Task: estimate the rev-vdW-DF2//r²SCAN+rVV10 result for the etch step (*Ge)SiF3 + F2(g) → *GeF + SiF4(g) (F2 breaking the last Si-Ge back bond; once the site has reacted with 2 F2; Ge in place of three of the site's Si neighbours) on F-terminated Si(100)-(2×1), one F per dimer atom (1.18 nm² surface cell) (remark: not checked against measurements).
Answer: reactant adsorption energy before reaction (negative means binding) -0.08 eV and reaction energy from the separated reactants to the separated products -6.60 eV

Q: What does RPBE//r²SCAN+rVV10 give for the reaction AsH3(g) → AsH2* + H* (dissociative adsorption) at the two atoms of one dimer (bare Ge and bare Ge) on H-terminated Si(001)-(2×1) except at the reaction site (2.36 nm² surface cell) (remark: not checked against measurements)?
A: The reactant adsorption energy (negative if bound) is -0.23 eV and the E(product) − E(separated reactants) is -1.32 eV.

Q: What does HSE06-D3(BJ)//r²SCAN+rVV10 give for the ligand transfer O* + SOCl2 → O-SOCl* + Cl*, which hands Cl to a top Si atom (originally bonded to 4 O) on amorphous SiO2 containing 1.4 free OH per nm² (1.45 nm² surface cell) (remark: not checked against measurements; one patch of a glass that a learned potential made; the site is in a strained three-membered ring; the surface is metastable, as it has a lower form)?
A: The reactant adsorption energy before reaction (negative means binding) is -0.82 eV and the energy of the product relative to the separated reactants is -1.48 eV.

Task: estimate the RPBE//r²SCAN+rVV10 result for the reaction N-SiH3* + NH3 → N-SiH2(NH2)* + H2 (co-reactant's ligand exchange; following N-H* + SiH3(NiPr2) → N-SiH3* + HNiPr2; the grafted Si is bonded to one NH of the surface) on NH2/NH-terminated β-Si3N4(0001) (6.0 NH2 nm⁻², 6.0 NH nm⁻²) (1.50 nm² surface cell) (remark: not checked against measurements).
Answer: reactant adsorption energy (negative if bound) 0.02 eV, reaction energy from separated reactants to separated products -0.21 eV, energy of reaction from isolated reactants to adsorbed products, before any product desorbs -0.19 eV and desorption energy of the volatile product -0.02 eV